Calculated properties

When F/C54-TiSi$_2$(111) adlayer system with atomic F on the Si termination (A = 1.36 nm²) is calculated with RPBE//rev-vdW-DF2 (remark: not checked against measurements; the surface itself rearranges; lies above a mixture of thinner and denser layers in rev-vdW-DF2), the mean formation energy per adsorbate (2.2 per nm², against F2(g)) is -3.69 eV. We ran r²SCAN+rVV10//rev-vdW-DF2 on an adlayer of atomic I on Si-terminated Mo3Si(110) (1.35 nm² cell) (remark: not checked against measurements) and found that its mean formation energy per adsorbate (0.7 per nm², against I2(g)) is -1.51 eV, its mean formation energy per adsorbate (1.5 per nm², against I2(g)) is -1.54 eV, its mean formation energy per adsorbate (4.4 per nm², against I2(g)) is -1.59 eV, its mean formation energy per adsorbate (5.2 per nm², against I2(g)) is -1.60 eV, its mean formation energy per adsorbate (5.9 per nm², against I2(g)) is -1.62 eV and its mean formation energy per adsorbate (6.7 per nm², against I2(g)) is -1.46 eV. When an adlayer of CH3C on Mo(111) (1.2 nm² cell) is calculated with optB88-vdW//rev-vdW-DF2, the mean formation energy per adsorbate (8.3 per nm², against CH4(g) and H2(g)) is 1.44 eV. We ran optB88-vdW//rev-vdW-DF2 on an adlayer of CH2CHCH2 on Ir(111) (1.03 nm² cell) and found that its mean formation energy per adsorbate (1.0 per nm², against CH4(g) and H2(g)) is 1.64 eV, its mean formation energy per adsorbate (1.9 per nm², against CH4(g) and H2(g)) is 1.70 eV, its mean formation energy per adsorbate (2.9 per nm², against CH4(g) and H2(g)) is 1.76 eV, its mean formation energy per adsorbate (3.9 per nm², against CH4(g) and H2(g)) is 1.84 eV, its mean formation energy per adsorbate (4.8 per nm², against CH4(g) and H2(g)) is 2.24 eV and its mean formation energy per adsorbate (6.8 per nm², against CH4(g) and H2(g)) is 2.96 eV. We ran rev-vdW-DF2 on CHC-covered Rh(111) (A = 1.01 nm²) and found that its mean formation energy per adsorbate (1.0 per nm², against CH4(g) and H2(g)) is 2.44 eV, its mean formation energy per adsorbate (2.0 per nm², against CH4(g) and H2(g)) is 2.47 eV and its mean formation energy per adsorbate (3.0 per nm², against CH4(g) and H2(g)) is 2.48 eV. We ran optB88-vdW//rev-vdW-DF2 on an adlayer of SiCl on Si-terminated NbSi2(10-12) (1.53 nm² cell) (remark: not checked against measurements; the surface itself rearranges) and found that its mean formation energy per adsorbate (5.2 per nm², against SiH4(g), HCl(g) and H2(g)) is -1.49 eV, its mean formation energy per adsorbate (6.5 per nm², against SiH4(g), HCl(g) and H2(g)) is -1.37 eV and its mean formation energy per adsorbate (10.4 per nm², against SiH4(g), HCl(g) and H2(g)) is -0.99 eV. When an adlayer of SiCl on Cu(111) (0.9 nm² cell) is calculated with r²SCAN+rVV10//rev-vdW-DF2 (remark: lies above a mixture of thinner and denser layers in rev-vdW-DF2), the mean formation energy per adsorbate (2.2 per nm², against SiH4(g), HCl(g) and H2(g)) is -1.28 eV. When Si adlayer on the W(110) surface (A = 1.14 nm²) is calculated with RPBE//rev-vdW-DF2, the mean formation energy per adsorbate (0.9 per nm², against SiH4(g) and H2(g)) is -1.04 eV, the mean formation energy per adsorbate (2.6 per nm², against SiH4(g) and H2(g)) is -1.08 eV, the mean formation energy per adsorbate (5.3 per nm², against SiH4(g) and H2(g)) is -1.03 eV, the mean formation energy per adsorbate (10.5 per nm², against SiH4(g) and H2(g)) is -0.86 eV, the mean formation energy per adsorbate (14.1 per nm², against SiH4(g) and H2(g)) is -0.74 eV and the mean formation energy per adsorbate (16.7 per nm², against SiH4(g) and H2(g)) is -0.61 eV. When an OH adlayer on the Si-terminated PtSi(011) surface (axes b < a < c) (A = 1.58 nm²) is calculated with r²SCAN+rVV10//rev-vdW-DF2 (remark: not checked against measurements; the surface itself rearranges; may be far too high, as forms that rebuild the surface were set aside), the mean formation energy per adsorbate (6.3 per nm², against H2O(g) and H2(g)) is -1.51 eV and the mean formation energy per adsorbate (11.4 per nm², against H2O(g) and H2(g)) is -1.06 eV. We ran r²SCAN+rVV10//rev-vdW-DF2 on CN(ads) on Ti$_5$Si$_3$(0001), mixed Si–Ti termination (A = 1.44 nm²) (remark: not checked against measurements; the surface itself rearranges; run without spin, with rev-vdW-DF2's change with spin added; the program warned about an electronic state) and found that its mean formation energy per adsorbate (5.6 per nm², against CH4(g), NH3(g) and H2(g)) is 1.84 eV and its mean formation energy per adsorbate (11.1 per nm², against CH4(g), NH3(g) and H2(g)) is 2.47 eV. When CN(ads) on CoSi(100), mixed Co–Si termination (A = 1.17 nm²) is calculated with optB88-vdW//rev-vdW-DF2 (remark: not checked against measurements), the mean formation energy per adsorbate (0.9 per nm², against CH4(g), NH3(g) and H2(g)) is 2.19 eV, the mean formation energy per adsorbate (5.1 per nm², against CH4(g), NH3(g) and H2(g)) is 2.32 eV and the mean formation energy per adsorbate (6.8 per nm², against CH4(g), NH3(g) and H2(g)) is 2.36 eV. When an adlayer of RuCp on Ru(10-11) (A = 0.93 nm²) is calculated with RPBE//rev-vdW-DF2 (remark: not checked against measurements), the mean formation energy per adsorbate (1.1 per nm², against Ru(s), CH4(g) and H2(g)) is 5.54 eV, the mean formation energy per adsorbate (2.2 per nm², against Ru(s), CH4(g) and H2(g)) is 5.71 eV, the mean formation energy per adsorbate (3.2 per nm², against Ru(s), CH4(g) and H2(g)) is 5.97 eV and the mean formation energy per adsorbate (4.3 per nm², against Ru(s), CH4(g) and H2(g)) is 6.86 eV. We ran RPBE//rev-vdW-DF2 on F adatom overlayer on Al/Ni-terminated NiAl(110) (A = 0.94 nm²) (remark: not checked against measurements; the surface itself rearranges; lies above a mixture of thinner and denser layers in rev-vdW-DF2; may be far too high, as forms that rebuild the surface were set aside) and found that its mean formation energy per adsorbate (14.9 per nm², against F2(g)) is -3.40 eV. We ran optB88-vdW//rev-vdW-DF2 on an adlayer of TiCp on Al-terminated γ-TiAl(110) (A = 1.37 nm²) (remark: not checked against measurements) and found that its mean formation energy per adsorbate (0.7 per nm², against Ti(s), CH4(g) and H2(g)) is 3.73 eV, its mean formation energy per adsorbate (2.2 per nm², against Ti(s), CH4(g) and H2(g)) is 3.69 eV, its mean formation energy per adsorbate (2.9 per nm², against Ti(s), CH4(g) and H2(g)) is 3.66 eV, its mean formation energy per adsorbate (3.7 per nm², against Ti(s), CH4(g) and H2(g)) is 4.06 eV and its mean formation energy per adsorbate (4.4 per nm², against Ti(s), CH4(g) and H2(g)) is 4.40 eV. We ran RPBE//rev-vdW-DF2 on adsorbed NH on the Al-terminated (001) surface of θ-CuAl$_2$ (A = 1.46 nm²) (remark: not checked against measurements; the surface itself rearranges; at best metastable in rev-vdW-DF2; lies above a mixture of thinner and denser layers in rev-vdW-DF2) and found that its mean formation energy per adsorbate (12.3 per nm², against NH3(g) and H2(g)) is -0.44 eV. We ran RPBE//rev-vdW-DF2 on a layer of O(ads) on Si-terminated hex-MoSi$_2$(10$\bar{1}$1) (A = 1.07 nm²) (remark: not checked against measurements; the surface itself rearranges) and found that its mean formation energy per adsorbate (11.2 per nm², against O2(g)) is -3.22 eV, its mean formation energy per adsorbate (13.1 per nm², against O2(g)) is -3.19 eV, its mean formation energy per adsorbate (15.0 per nm², against O2(g)) is -3.13 eV and its mean formation energy per adsorbate (21.6 per nm², against O2(g)) is -2.99 eV. When an adlayer of ScCp on Al/Sc-terminated Al3Sc(111) (A = 2.03 nm²) is calculated with optB88-vdW//rev-vdW-DF2 (remark: not checked against measurements), the mean formation energy per adsorbate (0.5 per nm², against Sc(s), CH4(g) and H2(g)) is 3.51 eV, the mean formation energy per adsorbate (1.0 per nm², against Sc(s), CH4(g) and H2(g)) is 3.47 eV, the mean formation energy per adsorbate (1.5 per nm², against Sc(s), CH4(g) and H2(g)) is 3.47 eV, the mean formation energy per adsorbate (2.0 per nm², against Sc(s), CH4(g) and H2(g)) is 3.47 eV, the mean formation energy per adsorbate (2.5 per nm², against Sc(s), CH4(g) and H2(g)) is 3.47 eV and the mean formation energy per adsorbate (3.0 per nm², against Sc(s), CH4(g) and H2(g)) is 3.48 eV. We ran RPBE//rev-vdW-DF2 on H/IrSi(011), Si-terminated, axes b < a < c (A = 1.57 nm²) (remark: not checked against measurements; lies above a mixture of thinner and denser layers in rev-vdW-DF2) and found that its mean formation energy per adsorbate (2.5 per nm², against H2(g)) is -0.33 eV. When an adlayer of atomic Si on Si-terminated NiSi2(111) (1.15 nm² cell) is calculated with RPBE//rev-vdW-DF2 (remark: not checked against measurements; at best metastable in rev-vdW-DF2), the mean formation energy per adsorbate (16.5 per nm², against SiH4(g) and H2(g)) is 0.31 eV. We ran rev-vdW-DF2 on the Ni-terminated (100) surface of δ-phase Ni$_2$Si with adsorbed H atoms (lattice axes b < a < c) (A = 1.05 nm²) (remark: not checked against measurements) and found that its mean formation energy per adsorbate (1.0 per nm², against H2(g)) is -0.27 eV, its mean formation energy per adsorbate (3.8 per nm², against H2(g)) is -0.31 eV, its mean formation energy per adsorbate (7.6 per nm², against H2(g)) is -0.24 eV, its mean formation energy per adsorbate (11.5 per nm², against H2(g)) is -0.21 eV and its mean formation energy per adsorbate (13.4 per nm², against H2(g)) is -0.17 eV. We ran rev-vdW-DF2 on F adatom overlayer on Co/Si-terminated CoSi$_2$(110) (A = 1.21 nm²) (remark: not checked against measurements; the surface itself rearranges; lies above a mixture of thinner and denser layers in rev-vdW-DF2; may be far too high, as forms that rebuild the surface were set aside) and found that its mean formation energy per adsorbate (14.0 per nm², against F2(g)) is -3.64 eV. When an adlayer of acac on Si-terminated MnP-type RhSi(011) (axes b < a < c) (1.58 nm² cell, acac: acetylacetonate) is calculated with r²SCAN+rVV10//rev-vdW-DF2 (remark: not checked against measurements), the mean formation energy per adsorbate (0.6 per nm², against CH4(g), H2O(g) and H2(g)) is 4.18 eV, the mean formation energy per adsorbate (1.3 per nm², against CH4(g), H2O(g) and H2(g)) is 4.18 eV, the mean formation energy per adsorbate (1.9 per nm², against CH4(g), H2O(g) and H2(g)) is 4.22 eV, the mean formation energy per adsorbate (2.5 per nm², against CH4(g), H2O(g) and H2(g)) is 4.22 eV and the mean formation energy per adsorbate (3.2 per nm², against CH4(g), H2O(g) and H2(g)) is 4.51 eV. When an adlayer of EtCp on Ni/Si-terminated NiSi(010) (axes b < a < c) (1.73 nm² cell) is calculated with optB88-vdW//rev-vdW-DF2 (remark: not checked against measurements), the mean formation energy per adsorbate (4.6 per nm², against CH4(g) and H2(g)) is 6.57 eV. We ran rev-vdW-DF2 on an adlayer of atomic O on Sc/Si-terminated ScSi(010) (axes c < a < b) (1.16 nm² cell) (remark: not checked against measurements; the program warned about an electronic state) and found that its mean formation energy per adsorbate (0.9 per nm², against O2(g)) is -4.00 eV. We ran r²SCAN+rVV10//rev-vdW-DF2 on Al(CH$_3$)(ads) on IrAl(110), mixed Al–Ir termination (A = 1.02 nm²) (remark: not checked against measurements) and found that its mean formation energy per adsorbate (1.0 per nm², against Al(s), CH4(g) and H2(g)) is -1.43 eV, its mean formation energy per adsorbate (2.9 per nm², against Al(s), CH4(g) and H2(g)) is -1.42 eV, its mean formation energy per adsorbate (3.9 per nm², against Al(s), CH4(g) and H2(g)) is -1.35 eV, its mean formation energy per adsorbate (5.9 per nm², against Al(s), CH4(g) and H2(g)) is -1.32 eV, its mean formation energy per adsorbate (6.8 per nm², against Al(s), CH4(g) and H2(g)) is -1.21 eV and its mean formation energy per adsorbate (7.8 per nm², against Al(s), CH4(g) and H2(g)) is -1.05 eV. We ran r²SCAN+rVV10//rev-vdW-DF2 on an adlayer of CH3O on Ru/Si-terminated CsCl-type RuSi(110) (0.97 nm² cell) (remark: not checked against measurements; the surface itself rearranges; at best metastable in rev-vdW-DF2; may be far too high, as forms that rebuild the surface were set aside) and found that its mean formation energy per adsorbate (10.3 per nm², against CH4(g), H2O(g) and H2(g)) is 0.83 eV, its mean formation energy per adsorbate (11.3 per nm², against CH4(g), H2O(g) and H2(g)) is 1.01 eV and its mean formation energy per adsorbate (12.3 per nm², against CH4(g), H2O(g) and H2(g)) is 1.21 eV. We ran RPBE//rev-vdW-DF2 on an adlayer of CH3C on Pt(111) (1.29 nm² cell) (remark: a forced packing, past saturation) and found that its mean formation energy per adsorbate (14.8 per nm², against CH4(g) and H2(g)) is 4.89 eV. When a layer of adsorbed CH$_3$C on aluminum-terminated Al$_3$Ta (110) (A = 1.4 nm²) is calculated with rev-vdW-DF2 (remark: not checked against measurements; the surface itself rearranges; at best metastable in rev-vdW-DF2; lies above a mixture of thinner and denser layers in rev-vdW-DF2), the mean formation energy per adsorbate (9.3 per nm², against CH4(g) and H2(g)) is 2.66 eV. We ran r²SCAN+rVV10//rev-vdW-DF2 on SiH$_3$ on Si-terminated t-WSi$_2$(112) (A = 1.24 nm²) (remark: not checked against measurements; the surface itself rearranges) and found that its mean formation energy per adsorbate (8.0 per nm², against SiH4(g) and H2(g)) is -0.42 eV. When an adlayer of NH2 on Si-terminated TaSi2(10-12) (1.53 nm² cell) is calculated with r²SCAN+rVV10//rev-vdW-DF2 (remark: not checked against measurements), the mean formation energy per adsorbate (0.7 per nm², against NH3(g) and H2(g)) is -1.36 eV, the mean formation energy per adsorbate (2.0 per nm², against NH3(g) and H2(g)) is -1.31 eV and the mean formation energy per adsorbate (3.9 per nm², against NH3(g) and H2(g)) is -1.12 eV. We ran RPBE//rev-vdW-DF2 on the CH$_3$O(ads) layer on TaN(10$\bar{1}$1) (ε phase, N-term.) (A = 1.12 nm²) (remark: not checked against measurements) and found that its mean formation energy per adsorbate (0.9 per nm², against CH4(g), H2O(g) and H2(g)) is -0.30 eV, its mean formation energy per adsorbate (1.8 per nm², against CH4(g), H2O(g) and H2(g)) is -0.40 eV, its mean formation energy per adsorbate (3.6 per nm², against CH4(g), H2O(g) and H2(g)) is -0.38 eV, its mean formation energy per adsorbate (5.4 per nm², against CH4(g), H2O(g) and H2(g)) is -0.19 eV, its mean formation energy per adsorbate (6.3 per nm², against CH4(g), H2O(g) and H2(g)) is -0.05 eV and its mean formation energy per adsorbate (7.1 per nm², against CH4(g), H2O(g) and H2(g)) is 0.06 eV. When OH(ads) on RhAl(110), mixed Al–Rh termination (A = 1.01 nm²) is calculated with rev-vdW-DF2 (remark: not checked against measurements), the mean formation energy per adsorbate (1.0 per nm², against H2O(g) and H2(g)) is -0.68 eV and the mean formation energy per adsorbate (4.0 per nm², against H2O(g) and H2(g)) is -0.77 eV.